Calculated properties

an isolated pair of neutral O and Tc atoms, lowest electronic state found, relative to the separate atoms by scalar-relativistic r2SCAN (remark: not checked against measurements) => pair potential V(r) at r = 0.15 Å 11253.1 eV, pair potential V(r) at r = 0.2 Å 6600.6 eV, pair potential V(r) at r = 0.25 Å 4135.9 eV, pair potential V(r) at r = 0.3 Å 2697.7 eV, pair potential V(r) at r = 0.35 Å 1830.5 eV, pair potential V(r) at r = 0.4 Å 1289.7 eV
free pair of neutral technetium atoms, lowest potential curve found, separated-atom asymptote set to zero by scalar-relativistic CCSD(T) (remark: not checked against measurements) => pair potential V(r) at r = 0.45 Å 3685.1 eV, pair potential V(r) at r = 0.5 Å 2670.4 eV, pair potential V(r) at r = 0.6 Å 1514.8 eV, pair potential V(r) at r = 0.7 Å 898.5 eV, pair potential V(r) at r = 0.8 Å 526.7 eV, pair potential V(r) at r = 0.9 Å 305.8 eV
single gas-phase pair of neutral Y and Nb atoms, lowest potential curve found, separated-atom asymptote set to zero by scalar-relativistic PBE0 (remark: not checked against measurements; the basis may hold a barely bound electron too tightly) => pair potential V(r) at r = 0.35 Å 6585.8 eV
single gas-phase pair of neutral Na and P atoms, lowest potential curve found, separated-atom asymptote set to zero by scalar-relativistic CCSD(T) (remark: not checked against measurements) => pair potential V(r) at r = 0.8 Å 96.85 eV, pair potential V(r) at r = 0.9 Å 61.00 eV, pair potential V(r) at r = 1 Å 40.14 eV, pair potential V(r) at r = 1.1 Å 27.45 eV, pair potential V(r) at r = 1.2 Å 19.39 eV, pair potential V(r) at r = 1.3 Å 14.02 eV
single gas-phase pair of neutral Li and Lu atoms, lowest potential curve found, separated-atom asymptote set to zero by scalar-relativistic r2SCAN (remark: not checked against measurements) => pair potential V(r) at r = 0.125 Å 9027.5 eV, pair potential V(r) at r = 0.15 Å 6462.8 eV, pair potential V(r) at r = 0.2 Å 3583.7 eV, pair potential V(r) at r = 0.25 Å 2162.8 eV, pair potential V(r) at r = 0.3 Å 1401.4 eV, pair potential V(r) at r = 0.35 Å 954.9 eV
an isolated pair of neutral Si and Ge atoms, lowest electronic state found, relative to the separate atoms by scalar-relativistic ωB97M-V (remark: not checked against measurements) => pair potential V(r) at r = 1.1 Å 43.92 eV, pair potential V(r) at r = 1.2 Å 28.68 eV, pair potential V(r) at r = 1.3 Å 18.33 eV, pair potential V(r) at r = 1.4 Å 11.19 eV, pair potential V(r) at r = 1.5 Å 6.284 eV, pair potential V(r) at r = 1.6 Å 2.976 eV
an isolated pair of neutral O and Rb atoms, lowest electronic state found, relative to the separate atoms by scalar-relativistic r2SCAN (remark: not checked against measurements) => pair potential V(r) at r = 0.15 Å 9845.5 eV, pair potential V(r) at r = 0.2 Å 5727.6 eV, pair potential V(r) at r = 0.25 Å 3689.1 eV, pair potential V(r) at r = 0.3 Å 2441.5 eV, pair potential V(r) at r = 0.35 Å 1665.1 eV, pair potential V(r) at r = 0.4 Å 1171.3 eV
single gas-phase pair of neutral F and Cs atoms, lowest potential curve found, separated-atom asymptote set to zero by scalar-relativistic ωB97M-V (remark: not checked against measurements) => pair potential V(r) at r = 1.8 Å -2.973 eV, pair potential V(r) at r = 2 Å -4.650 eV